{"compound": "Mo(110)-(2×1) with 0.5 ML of O in threefold hollow sites", "system": "O atom (bonded to C and Si; one of 2 alike) of intact adsorbed Si(OEt)4, coverage 0.89 × 10¹⁴ cm⁻²", "method": "r2SCAN ΔSCF on r2SCAN+rVV10 geometries", "remark": "its lab check passed, but had no case like this; at best metastable, as a reacted form is lower; the hole is probably overscreened in this small cell", "O 1s binding energy (referenced to the Fermi level, calibrated to one measured line) [eV]": 532.70}
{"compound": "protolysis reaction ZrCl4(g) + HN(CH3)2(g) → Zr(N(CH3)2)Cl3(g) + HCl(g)", "method": "CCSD(T)//ωB97X-D3(BJ)", "remark": "the same calculation in ωB97M-V missed its lab check on transition metals' reaction enthalpies", "enthalpy of reaction at 298 K [kJ/mol]": 51.0}
{"compound": "dangling bond on an N atom bonded to two Si, near Si3N4/polar-GaN interfaces", "system": "3.3 Å into the amorphous Si3N4 from interface 1, the Ga face, (0001), of GaN against Si3N4, total charge 0, reaction: N• + H2 → N-H + H", "method": "HSE06 + transition-state theory with a kT/h prefactor", "remark": "one path at one site in one model; not checked against measurements", "log10 of the reverse-reaction rate per second with zero-point vibrational energy correction, 125 °C": 3.8, "log10 of the reverse-reaction rate per second with zero-point vibrational energy correction, 400 °C": 7.7}
{"compound": "hydroxylated anatase TiO2(001), with 4.7 terminal OH per nm²", "system": "recoil ejection of O from the surface, O atom 1.62 Å below the topmost atom, with 2 O-Ti bonds to the surface, recoil along the outward surface normal, 1.28 nm² cell, 0 K", "method": "r2SCAN molecular dynamics", "remark": "not checked against measurements", "threshold recoil energy E_th [eV]": 10.1, "recoil threshold in units of the frozen-atom removal energy": 1.14}
{"compound": "O interstitial near the amorphous Al2O3/amorphous InGaZnO4 interface", "system": "1.5 Å from interface 2 inside amorphous InGaZnO4, coordinated by 1 Al + 1 O in the 0 charge state and by 1 Al + 2 In in the -2 state", "method": "TASK", "remark": "one site in one model; the glass itself may hold the carrier; includes a wider rearrangement of the stack; not converged with the cell's size; the same calculation in HSE06 missed its lab check", "(0/-2) charge transition level above the VBM of amorphous InGaZnO4 [eV]": 0.54}
{"compound": "HfSiO4", "space_group": "I41/amd", "system": "Ti on Hf's site, charge -1, spin 1/2, about D2d symmetry, nucleus: Si with 4 O at 1.61 to 1.63 Å, 2.97 Å from the atom with the most spin, mean of 2 alike", "method": "PBEsol on HSE06 geometries", "net spin within the atom's Voronoi cell [electrons]": 0.000}
{"compound": "Si dangling bond (backed by two O and one Si) with added F near the interface of SiO2 on Si(001) (model 2)", "system": "within non-crystalline SiO2, 0.9 Å from interface no. 1", "method": "DFT-HSE06", "remark": "one site in one model; the defect moves or rebonds away from this site; the site was built around H, so may be tight; a lower structure may be missing; not checked against measurements", "F binding energy with respect to the isolated atom, Fermi energy at the valence-band edge of Si (positive if binding is favourable) [eV]": 4.65, "binding energy relative to an isolated F atom with the Fermi level at Si midgap (positive = bound) [eV]": 5.22, "F detachment energy to a free atom (electron chemical potential at the Si conduction band bottom, positive if bound) [eV]": 5.78}
{"compound": "diamond (C)", "system": "erbium substitutional, 1E20 defects/cc, defect charge +1, free-carrier scattering off", "method": "r2SCAN + T-matrix and Boltzmann transport", "remark": "this method missed its lab check on dopants that give free carriers; may not be converged in the phonon mesh; rough, as its electronic state depends on the k-points; its structure depends on the supercell's size", "reduction in lattice thermal conductivity at 300 K [%]": 88, "increase in inverse thermal conductivity at 300 K [m K/kW]": 3.0}
{"compound": "clean Ge(100)-p(2×2) with buckled dimers", "system": "Si atom (in C4H12NSi; bonded to 2 H and N, and to Ge of the surface) of the adsorbed product of the step SiH2(NEt2)2 → SiH2(NEt2)* + NEt2*, coverage 0.78 × 10¹⁴ cm⁻²", "method": "PBEsol ΔSCF on r2SCAN+rVV10 geometries", "remark": "not checked against measurements; the product may have lower forms", "Si 2p3/2 XPS binding-energy shift referenced to Si bonded to 2 H and 2 N in gaseous H2Si[N(C2H5)2]2 [eV]": -1.14}
{"compound": "ZnO", "space_group": "P6_3mc", "system": "WZ, [2-1-10] compression, other σ_ij = 0", "method": "DFT-r2SCAN", "lateral strain normal to both the load axis and [0001] at 12% axial compression [%]": 4.9}
{"compound": "Si(111)-(2×2) with adatoms and rest atoms, originally bare, with an adsorbed HCl density of 7.8 nm⁻²", "system": "1.53 nm² supercell", "method": "r2SCAN+rVV10", "remark": "a rebuilt layer, which a real surface needn't reach; from a provisional projection", "mean ICOHP of the intact back bonds to Si before the modification (lifted surface Si bonded to 2 Cl and 1 H of the added atoms) [eV]": -4.46, "mean ICOHP of the intact back bonds to Si after the modification (lifted surface Si bonded to 2 Cl and 1 H of the added atoms) [eV]": -5.36}
{"compound": "chlorinated α-Al2O3(0001) (terminal Cl: 5.1 nm⁻², bridging OH: 5.1 nm⁻²)", "system": "etch step *AlCl + HF(g) → *AlCl-F + H (on 1 O) (HF splitting its H-F bond), cell area 1.37 nm²", "method": "HSE06-D3(BJ)//r2SCAN+rVV10", "remark": "not checked against measurements", "binding energy of the reactant to the surface (negative if bound) [eV]": -0.43, "reaction energy ΔE_r (product relative to isolated reactants) [eV]": -0.28, "ΔE_min of the same dissociation, separated reactants → lowest product found, any bonding [eV]": -0.56}
{"compound": "O vacancy with 2 N in place of 2 O beside it near the interface of amorphous HfO2 on amorphous In2O3", "system": "within non-crystalline HfO2, 2.0 Å from interface no. 1", "method": "TASK", "remark": "one site in one model; the defect moves or rebonds away from this site; a nearby site is lower; a lower state of another sort isn't counted; an unsure charge correction; the same calculation in HSE06 missed its lab check", "(+6/+2) charge transition level above the VBM of amorphous In2O3 [eV]": 1.06}
{"compound": "a-In–Ga–Zn–O with cation ratio In:Ga:Zn = 1:3:2", "system": "O atom (bonded to 1 Ga and 2 Zn; 2.60 Å from the defect) at interstitial H (charge -1; as a hydroxyl; nearest metals Ga at 2.4 Å, Ga at 2.7 Å, Ga at 2.7 Å, Zn at 2.7 Å and Zn at 2.7 Å)", "method": "DFT-r2SCAN", "remark": "not checked against measurements; a learned potential made the glass; metals trap two of the electrons, and in HSE06 such forms are almost never as stable as charge +1; includes a lasting rearrangement of the glass; without the cell's charged background, about 0.2 eV higher per unit of positive charge; with the core hole its sign may differ", "ΔE_B(O 1s, initial state) with respect to the pristine-film O average [eV]": -0.31, "ΔE_B(O 1s, initial state) with respect to the same site in the defect-free cell [eV]": -0.05}
{"compound": "(110) surface of GaAs with one OH group bound to each outermost gallium atom and one hydrogen atom to each outermost arsenic atom", "system": "surface O atom (bonded to Ga, and to Ti of the adsorbate; 0.1 Å below the adsorbate-free surface's top heavy atom) beside the adsorbed product of the step O-H* + TiCl4 → O-TiCl3* + HCl, coverage 0.74 × 10¹⁴ cm⁻²", "method": "r2SCAN on r2SCAN+rVV10 geometries", "remark": "the surface is metastable, as it has a lower form; the product may have lower forms", "Bader effective charge of oxygen in the ground state [e]": -1.08, "atoms-in-molecules (AIM) charge on O with the core vacancy present and its charge counted [e]": -0.69}
{"compound": "a-In–Ga–Zn–O with cation ratio In:Ga:Zn = 10:1:1", "system": "In atom (bonded to 6 O at 2.10 to 2.28 Å), sample 6, generated by quenching, no defect introduced", "method": "r2SCAN with semicore states", "remark": "such values missed their lab check, which had only other elements; a learned potential made the glass; the sign means little, as η is near 1", "C_Q (e²qQ/h) of ¹¹⁵In [MHz]": 179}
{"compound": "Cl transfer to the surface (MoO2Cl2* → MoO2Cl* + Cl*) on the Si-terminated Mo3Si(110) slab with a preadsorbed O layer of 11.8 atoms nm⁻²", "system": "supercell area of 1.35 nm²", "method": "harmonic transition-state theory on rev-vdW-DF2", "remark": "this method missed its lab check on clean surfaces' barriers; the layer has a lower arrangement that the search missed; the surface itself rearranges; the layer rearranges into a higher form than its reference, and a lower one may exist; any barrier to entering the layer is left out", "log10 of the probability of reaction per impinging gas molecule at 300 °C, provided the layer does not block it": -0.5}
{"compound": "amorphous Ga-Zn oxide (Ga:Zn = 1:2)", "system": "O atom (bonded to 1 Ga and 3 Zn; 3.45 Å from the defect) at interstitial H (charge +1; as a hydroxyl; nearest metals Zn at 2.2 Å, Ga at 2.5 Å, Zn at 2.5 Å, Zn at 2.9 Å and Ga at 3.0 Å)", "method": "DFT-r2SCAN", "remark": "not checked against measurements; a learned potential made the glass; without the cell's charged background, about 0.2 eV higher per unit of positive charge; with the core hole its sign may differ", "ΔE_B(O 1s, initial state) with respect to the pristine-film O average [eV]": 0.10, "ΔE_B(O 1s, initial state) with respect to the same site in the defect-free cell [eV]": 0.06}
{"compound": "solid Lu(C9H15O2)3(bipy) (C9H15O2 has SMILES CC(C)C(=O)C=C([O-])C(C)C)", "system": "molecular solid, P-1, 4 f.u. per primitive cell, assumed isostructural with the erbium analogue", "method": "rev-vdW-DF2", "mean bond length ⟨d(Lu–O)⟩ [Å]": 2.263, "mean bond length ⟨d(Lu–N)⟩ [Å]": 2.516, "intermolecular d_min(O···H) [Å]": 2.33, "intermolecular d_min(C···H) [Å]": 2.64, "closest approach of hydrogen atoms in different molecules [Å]": 2.13, "intermolecular d_min(Lu···C) [Å]": 4.20}
{"compound": "*NiCl2 → *NiCl + *Cl on Ni2Al3(10-11) (Al-terminated)", "method": "optB88-vdW//rev-vdW-DF2", "remark": "the same calculation in rev-vdW-DF2 missed its lab check; it probably has a faster way to split", "activation energy from the adsorbed reactant [eV]": 0.10, "apparent activation energy relative to the gas-phase reactant [eV]": -5.45}
{"compound": "H3O⁺-assisted hydrolysis of GeH(SiH3)(OH)–SiH3 (a cluster mimicking SiGe) at the Ge–Si bond in water", "system": "explicit solvation +3 H2O, 1 M etchant, an alternative to the best path found, dissociative", "method": "ωB97M-V/SMD//B3LYP-D4", "remark": "this method missed its lab check; rough, as a constrained structure stands in for a saddle; probably too high, as the hydronium must stay beside the bond; ωB97M-V's barriers for Ge and SiGe are far above those from measured etch rates", "ΔG‡ at 25 °C (maximum rise in G from the reactants or any prior minimum) [kJ/mol]": 200.3}
{"compound": "AlN (000-1) surface, 2×2, Al adatoms, otherwise adsorbate-free", "system": "reaction Zn(C2H5)2(g) → ZnC2H5* + C2H5* (dissociative adsorption; ZnC2H5 goes to the N rest atom and C2H5 to the Al adatom) at an adatom and the nearest rest atom (bare Al and bare N), 1.00 nm² supercell", "method": "r2SCAN+rVV10", "remark": "this method missed its lab check on barriers; no saddle was found; the barrier from the intact adsorbed state is unknown", "activation energy from the start of the reaction path [eV]": 0.00}
{"compound": "SiH2CH3 adsorbed on Si-terminated C54-TiSi2(111) precovered with 17.6 Ti per nm²", "system": "1.36 nm² cell", "method": "rev-vdW-DF2", "remark": "the program warned about an electronic state; an adsorbed state may be short-lived", "minimum adsorbate–surface Si–Ti distance [Å]": 2.49, "minimum adsorbate–surface H–Ti distance [Å]": 1.97, "longest C-H bond length in the adsorbate [Å]": 1.12, "adsorbate C–Si bond length [Å]": 1.93, "longest Si-H bond length in the adsorbate [Å]": 1.65}
{"compound": "h-BN", "space_group": "P6_3/mmc", "system": "Mg–N complex (Mg_B–N_B), at the measured lattice, charge 0, spin 1/2, about C1 symmetry, nucleus: N with 1 N at 1.31 Å, 1 B at 1.44 Å and 1 Mg at 1.94 Å, 1.31 Å from the atom with the most spin", "method": "DD-PBE0 on HSE06 geometries", "¹⁴N isotropic hyperfine coupling constant [MHz]": 6.51, "axial part b of the ¹⁴N hyperfine interaction (A∥ = a_iso + 2b) [MHz]": 11.3, "net spin within the atom's Voronoi cell [electrons]": 0.208}